DFT results

| Compound | Symmetry | Functional | Formation energy [eV atom⁻¹] | measured |
|---|---|---|---|---|
| hexagonal NaAlH$_4$ (sodium alanate) | P$\bar{6}$ | r2SCAN | -0.17 | NaAlH4 (I41/a): formation enthalpy -115.5 kJ/mol (298 K) |
| Sc6WO12 | R-3 | r2SCAN | -3.56 | formation enthalpy -6577.2 kJ/mol |
| trigonal CdTi(BO$_3$)$_2$ | P$\bar{3}$1c | r²SCAN+rVV10 | -2.62 | - |
| orthorhombic LiRh | Pnma | r²SCAN+rVV10 | -0.02 | - |